First-principles data

compound; space group; functional; E_f [eV atom⁻¹]
TaNbW6; P4/mmm; DFT (PBEsol); -0.08